Computed values

hexagonal Y₈Bi₃SbS₆ (P-6m2); revPBE (remark: doubtful: it includes the strain energy of another functional's geometry); formation energy -1.41 eV atom⁻¹
orthorhombic Sr₄PdPb (Pmn2₁); PET-OMAD-S (machine-learned potential); formation energy -0.44 eV atom⁻¹
TiVC2 (R-3m); DFT-PBE; formation energy -0.71 eV atom⁻¹
CdMgZn2Se2Te2 (Cmm2); DFT-PBE; formation energy -0.66 eV atom⁻¹
wurtzite silicon carbide; MS2 (remark: doubtful: it includes the strain energy of another functional's geometry); formation energy -0.23 eV atom⁻¹ [experimental value: SiC (β, cubic, F-43m): formation enthalpy -65.3 kJ/mol (298 K)]
monoclinic Ga₄AlAs₂P₂Sb (Cm); r²SCAN+SOC (remark: doubtful: it includes the strain energy of another functional's geometry); formation energy -0.44 eV atom⁻¹
monoclinic zirconium tetrachloride (P2/c); DFT (LDA) (remark: doubtful: it includes the strain energy of another functional's geometry); formation energy -1.99 eV atom⁻¹ [experimental value: formation enthalpy -980.5 kJ/mol, or -2.032 eV/atom (single crystal, 298 K)]
monoclinic NbVW₂S₇Se (Pm); optB88-vdW; formation energy -1.01 eV atom⁻¹